[r2SCAN+rVV10 with HSE06 band edges] trigonal magnesium iodide (0001) on cubic strontium oxide (100): valence offset (film less substrate) = -2.01 eV, conduction offset (film less substrate) = -2.65 eV
[r2SCAN+rVV10 with HSE06 band edges] P42/ncm AuI(001) on I-42d CuInSe2(110): valence offset (film less substrate) = 0.236 eV, conduction offset (film less substrate) = 1.60 eV
[r²SCAN] Er2MgGa2 in P4/mbm, (201) surface: surface energy = 1.2 J/m2
[r2SCAN+rVV10] hexagonal zinc sulfide (0001)A with a fcc copper(111) overlayer (remark: this method failed a lab check: work of separation): work of separation = 1.31 J/m²
[r2SCAN+rVV10] cubic titanium nickel tin (110) with a cubic YAG(110) overlayer: work of separation = 2.16 J/m², shortest distance across = 1.85 Å, interface dipole = -1.79 eV
[r2SCAN+rVV10] P21/c Ca3WO6(010) on Fd-3m Si(100), fit 4: work of separation = 1.60 J/m², shortest distance across = 1.65 Å, interface dipole = -1.97 eV
[HSE06 with spin–orbit coupling] InGaP (50% In)/In0.5Al0.375Ga0.125As0.8125P0.1875 interface, coherently strained to (001)-oriented GaAs: electron barrier from the first layer into the second = -0.104 eV, hole barrier from the first layer into the second = -0.347 eV, calculated first layer's gap = 1.94 eV, calculated second layer's gap = 1.49 eV
[r²SCAN] TaGe2 on BeTe(001): interface energy = 1.07 J/m²
[r2SCAN+rVV10 with HSE06 band edges] cubic zinc telluride (110) on monoclinic yttrium orthosilicate (10-1): valence offset (film less substrate) = 3.12 eV, conduction offset (film less substrate) = -1.41 eV
[r2SCAN+rVV10 with HSE06 band edges] rhombohedral bismuth triiodide (0001) on trigonal SrMg2N2(0001): valence offset (film less substrate) = -2.17 eV, conduction offset (film less substrate) = -3.11 eV
[r2SCAN+rVV10] cubic germanium(100) with a monoclinic alumina(100) overlayer: work of separation = 0.344 J/m², shortest distance across = 2.83 Å, interface dipole = 0.375 eV
[r²SCAN] HfMoP in P-62m: energy of formation = -1.0 eV/atom